Simulation summary

According to transition-state theory on rev-vdW-DF2//r2SCAN+rVV10, the etch step (*Si)2(*SiI)SiI + MeOH(g) → (*Si)2(*SiI)Si(OCH3) + HI(g) (MeOH replacing I) on Si(100)-(2×1):I with one I per dimer atom (computational cell spanning 1.18 nm² in the surface plane) (remark: r2SCAN+rVV10 missed its lab check on barriers; includes the strain of a crowded layer) has a log10 of the rate of passage through the TS in s⁻¹ per free site from the gas-phase reactant at 1 Torr and 25 °C of -21.3, a log10 of the rate of passage through the TS in s⁻¹ per free site from the gas-phase reactant at 1 Torr and 250 °C of -12.0, a log10 of the rate of passage through the TS in s⁻¹ per free site from the gas-phase reactant at 1 Torr and 600 °C of -6.9, a log10 of the elementary-step rate constant in s⁻¹ from the adsorbed state at T = 25 °C of -15.0 and a log10 of the elementary-step rate constant in s⁻¹ from the adsorbed state at T = 250 °C of -4.6.